{"compound": "CuCrZrS4", "space_group": "Cm", "method": "r2SCAN with spin–orbit coupling", "orbital magnetic moment of chromium with spins along the b axis [μ_B]": -0.017, "Cr orbital moment for magnetization along [−0.05 0 1] [μ_B]": -0.019}
{"compound": "CuCr2Se4", "space_group": "Fd-3m", "system": "neutral V_Cr center, Cr-rich conditions", "method": "DFT (r2SCAN)", "remark": "ends as Cu on Cr's site, 4.3 Å from a vacancy of Cu", "formation energy E_f [eV]": 3.61}